Within ωB97M-V/C-PCM//B3LYP-D4, the aqueous etching reaction in which HF acts with ethanoic acid to split the Si–N bond of Si(NHSiH₃)₃-NH₂ (a model cluster for Si3N4) (associative reaction path, 1 M etchant as a preformed complex, 3 added explicit waters) (remark: this method missed its lab check) is found to have a Gibbs free energy of the reactant complex relative to the separated reactants at 25 °C of -2.9 kJ mol⁻¹, a ΔG‡(TS1) vs. separated reactants (Si–F formation, 25 °C) of 20.4 kJ mol⁻¹, a G(adduct intermediate) − G(separated reactants) at 25 °C of -32.1 kJ mol⁻¹, a ΔG‡(TS2) with respect to the separated reactants for Si–N bond scission at 25 °C of -7.8 kJ mol⁻¹ and a Gibbs energy ΔG of the post-reactive complex relative to the reactants at infinite separation (25 °C) of -61.8 kJ mol⁻¹.
H₃PO₄-promoted Si–N hydrolysis of the silicon nitride model cluster Si(NH₂)F₂-NHSiH₃ in water (3 additional explicit H₂O, etchant at 1 mol L⁻¹, associative reaction path) was studied in ωB97M-V/SMD//B3LYP-D4 (remark: this method missed its lab check), where its Gibbs free energy of the reactant complex relative to the separated reactants at 25 °C equals 36.0 kJ mol⁻¹, its ΔG‡(TS1) vs. separated reactants (Si–O formation, 25 °C) equals 43.1 kJ mol⁻¹, its Gibbs free energy of the first intermediate (adduct) relative to the separated reactants at 25 °C equals -16.9 kJ mol⁻¹, its Gibbs free energy of TS2 (Si–O bond formation) relative to the separated reactants at 25 °C equals 4.7 kJ mol⁻¹, its ΔG(IM2) relative to isolated reactants (adduct, T = 25 °C) equals -16.1 kJ mol⁻¹ and its ΔG‡ of TS3 (step with 2 H transfers) with respect to the separated reactants at 25 °C equals 1.7 kJ mol⁻¹.
the aqueous cleavage of the Al-O bond of Al(OH)2(H2O)-OSi(OH)3 (a cluster model of a silicate of Al) by two HF (3 more waters included explicitly, 1 mol dm⁻³ etchant with its components already associated, metal first takes up the new ligand) was studied in r2SCAN-D4/SMD//B3LYP-D4 (remark: this method missed its lab check; includes the metal's uptake of water; the metal may hold too few waters; forms with a further bridge, which can be much lower, were left out), where its Gibbs free energy of the reactant complex relative to the separated reactants at 25 °C equals -36.4 kJ mol⁻¹, its ΔG at 25 °C from the separated reactants to the first transition state (Al–F bond formation with hydrogen transfer) equals -10.9 kJ mol⁻¹, its Gibbs free energy of the first intermediate (bond intact, new non-water ligand on the metal) relative to the separated reactants at 25 °C equals -74.7 kJ mol⁻¹, its Gibbs free energy of TS2 (Al–F bond formation) relative to the separated reactants at 25 °C equals -39.3 kJ mol⁻¹, its ΔG(IM2) relative to isolated reactants (bond unbroken, new metal-bound group other than H₂O, T = 25 °C) equals -97.5 kJ mol⁻¹ and its ΔG‡ of TS3 (step with 2 H transfers) with respect to the separated reactants at 25 °C equals -67.7 kJ mol⁻¹.
HCl attack on a Si(OSiH₃)₃-OH cluster representing SiO₂ with Si–O bond rupture in aqueous medium (3 additional explicit water molecules, 1 M preassociated etchant, direct pathway without adduct formation) was studied in LC-ωPBE-D3(BJ)/SMD//B3LYP-D4 (remark: this method missed its lab check), where its Gibbs free energy of the reactant complex relative to the separated reactants at 25 °C equals 22.1 kJ mol⁻¹, its ΔG(25 °C) for separated reactants → TS (Si–O cleavage with Si–Cl formation and 2 H transfers) equals 79.4 kJ mol⁻¹ and its Gibbs energy ΔG of the post-reactive complex relative to the reactants at infinite separation (25 °C) equals 54.2 kJ mol⁻¹.
the aqueous cleavage of the Ge-O bond of GeF3-OSiH3 (a cluster model of SiGe's oxide) by water (3 further explicit waters, in pure water, associative path) was studied in ωB97M-V/C-PCM//B3LYP-D4 (remark: this method missed its lab check), where its Gibbs free energy of the reactant complex relative to the separated reactants at 25 °C equals 33.6 kJ mol⁻¹, its Gibbs free energy of the first intermediate (adduct) relative to the separated reactants at 25 °C equals -28.2 kJ mol⁻¹, its Gibbs free energy of TS2 (Ge–O bond formation) relative to the separated reactants at 25 °C equals -22.5 kJ mol⁻¹, its ΔG(IM2) relative to isolated reactants (adduct, T = 25 °C) equals -46.6 kJ mol⁻¹, its ΔG‡ of TS3 (step with 2 H transfers) with respect to the separated reactants at 25 °C equals -16.6 kJ mol⁻¹ and its Int3 adduct free energy vs. free reactants (25 °C) equals -28.9 kJ mol⁻¹.
Within LC-ωPBE-D3(BJ)/SMD//B3LYP-D4, the wet chemical oxidation of the Ga-As bond in GaAs (cluster model Ga(OH)₂(H₂O)-AsH₂) by aqueous H₂O₂ (reactants plus 4 explicit H2O, etchant conc. 1 M, multistep oxidative route) (remark: this method missed its lab check; includes the metal's uptake of water; the metal may hold too few waters) is found to have a Gibbs free energy of the reactant complex relative to the separated reactants at 25 °C of -6.1 kJ mol⁻¹, a Gibbs energy of the first transition state relative to the separated reactants (As-O forms, O-O breaks and 2 H transfers, 25 °C) of 121.0 kJ/mol, a Gibbs energy of the first intermediate relative to the separated reactants (with the bond whole and no new group other than water on the metal after the oxidant has split, 25 °C) of -260.0 kJ/mol, a G(TS2, 2 H transfers) − G(separated reactants) at 25 °C of -262.2 kJ mol⁻¹, a Gibbs energy of the second intermediate relative to the separated reactants (with the bond whole and no new group other than water on the metal after the oxidant has split, 25 °C) of -290.5 kJ/mol and a Gibbs energy of the third transition state relative to the separated reactants (Ga-O forms and Ga-As breaks, 25 °C) of -275.8 kJ/mol.
the aqueous cleavage of the In-O bond of [In(OH)3-OSi(OH)3]⁻ (a cluster model of a silicate of In) by acid hydrolysis with H3O⁺ (3 further explicit waters, etchant at 1 mol/L, hydrolysis) was studied in r2SCAN-D4/SMD//B3LYP-D4 (remark: this method missed its lab check; includes the metal's uptake of water; the metal may hold too few waters; forms with a further bridge, which can be much lower, were left out), where its Gibbs free energy of the reactant complex relative to the separated reactants at 25 °C equals -54.7 kJ mol⁻¹, its transition-state Gibbs energy with respect to the separated reactants (In–O scission, 25 °C) equals -17.8 kJ mol⁻¹ and its Gibbs energy ΔG of the post-reactive complex relative to the reactants at infinite separation (25 °C) equals -45.6 kJ mol⁻¹.
Si–N bond scission by H₃PO₄ in water for the SiH₃–NHSiH₃ cluster model of H-rich SiN_x or polysilazane (with 3 extra water molecules treated explicitly, 1 mol L⁻¹ etchant, direct pathway involving no adduct) was studied in r2SCAN-D4/SMD//B3LYP-D4 (remark: this method missed its lab check), where its Gibbs free energy of the reactant complex relative to the separated reactants at 25 °C equals 24.6 kJ mol⁻¹, its Gibbs energy of activation Δ‡G at 25 °C referenced to the separated reactants (Si–O bond making, Si–N bond breaking) equals 50.6 kJ mol⁻¹ and its Gibbs energy ΔG of the post-reactive complex relative to the reactants at infinite separation (25 °C) equals -31.2 kJ mol⁻¹.
Ge-H bond scission by NH₃ in GeH(GeH₃)₂-H (a Ge model cluster) in water (with 3 extra water molecules treated explicitly, 1 mol L⁻¹ etchant, direct pathway involving no adduct) was studied in LC-ωPBE-D3(BJ)/SMD//B3LYP-D4 (remark: this method missed its lab check), where its Gibbs free energy of the reactant complex relative to the separated reactants at 25 °C equals 25.2 kJ mol⁻¹, its Gibbs free energy of the intermediate (bond cleaved, new group on the central atom) relative to the separated reactants at 25 °C equals 164.6 kJ mol⁻¹, its G(TS2, 2 H transfers) − G(separated reactants) at 25 °C equals 172.6 kJ mol⁻¹ and its Gibbs energy ΔG of the post-reactive complex relative to the reactants at infinite separation (25 °C) equals 50.4 kJ mol⁻¹.
Within r2SCAN-D4/SMD//B3LYP-D4, HCl attack on an In(OH)₂(H₂O)-PH₂ cluster representing InP with In–P bond rupture in aqueous medium (3 more waters included explicitly, 1 mol dm⁻³ etchant with its components already associated, metal first takes up the new ligand) (remark: this method missed its lab check; includes the metal's uptake of water; the metal may hold too few waters) is found to have a Gibbs free energy of the reactant complex relative to the separated reactants at 25 °C of -48.4 kJ mol⁻¹, a ΔG‡(TS1) vs. separated reactants (In–Cl formation, 25 °C) of -37.3 kJ mol⁻¹, a Gibbs free energy of the first intermediate (bond intact, new non-water ligand on the metal) relative to the separated reactants at 25 °C of -73.4 kJ mol⁻¹, a free energy of the hydrogen-transfer transition state TS2 with respect to the isolated reactants at 25 °C of 4.2 kJ mol⁻¹, a ΔG(IM2) relative to isolated reactants (bond unbroken, new metal-bound group other than H₂O, T = 25 °C) of -42.7 kJ mol⁻¹ and a Gibbs free energy of TS3 (In-P bond cleavage) relative to the separated reactants at 25 °C of -35.1 kJ mol⁻¹.
HF attack on a Si(OSiH₃)F₂-OSiH₃ cluster representing SiO₂ with Si–O bond rupture in aqueous medium (4 additional explicit H₂O, etchant at 1 mol L⁻¹, associative reaction path) was studied in ωB97M-V/C-PCM//B3LYP-D4 (remark: this method missed its lab check), where its Gibbs free energy of the reactant complex relative to the separated reactants at 25 °C equals 37.0 kJ mol⁻¹, its ΔG‡(TS1) vs. separated reactants (Si–F formation, 25 °C) equals 49.9 kJ mol⁻¹, its Gibbs free energy of the first intermediate (adduct) relative to the separated reactants at 25 °C equals 32.6 kJ mol⁻¹, its Gibbs free energy of TS2 (Si–O bond formation) relative to the separated reactants at 25 °C equals 58.4 kJ mol⁻¹, its ΔG(IM2) relative to isolated reactants (adduct, T = 25 °C) equals 55.7 kJ mol⁻¹ and its Int3 adduct free energy vs. free reactants (25 °C) equals 36.5 kJ mol⁻¹.
Within ωB97M-V/SMD//B3LYP-D4, the aqueous cleavage of the Ta-N bond of TaO(OH)2-NHTaO(OH)2 (a cluster model of the oxidised surface of a nitride of Ta) by HO2⁻ (keeping its O-O bond) (pathway with the entering group first bound to the metal, at 1 M etchant with 3 more explicit waters) (remark: this method missed its lab check; includes the metal's uptake of water; the metal may hold too few waters; forms with a further bridge, which can be much lower, were left out) is found to have a Gibbs free energy of the reactant complex relative to the separated reactants at 25 °C of -159.9 kJ mol⁻¹, a ΔG at 25 °C from the separated reactants to the first transition state (Ta–O bond formation with hydrogen transfer) of -109.9 kJ mol⁻¹, an intermediate free energy referenced to the free reactants (bond not yet broken, entering group other than water bonded to the metal, 25 °C) of -174.7 kJ mol⁻¹, a ΔG‡(TS2) with respect to the separated reactants for Ta–N bond scission at 25 °C of -127.6 kJ mol⁻¹ and a Gibbs energy ΔG of the post-reactive complex relative to the reactants at infinite separation (25 °C) of -176.0 kJ mol⁻¹.